{"compound": "Y2Sc4O9", "space_group": "Cm", "system": "neutral Sc-on-Y antisite (site 2 of 2), 30-atom cell", "method": "hybrid DFT (HSE06)", "calculated widest band gap in the vicinity of the Fermi level [eV]": 5.305, "calculated E_gap (HOMO-LUMO) [eV]": 5.305}